| Crystal | Symmetry | Case | Method | Result |
|---|---|---|---|---|
| NbVC2 | Pmmn, orthorhombic | 4 + 4 superlattice | HISS | calculated energy gap 0.00 eV |
| CuRu4 | C2/m, monoclinic | - | r2SCAN | crystallographic density D_x 11.65 g/cm3; mean NN distance 2.618 Å; lattice parameter a 8.837 Å; unit-cell parameter b 2.674 Å; c-axis lattice parameter 6.478 Å; conventional unit-cell parameter β 119.4 deg |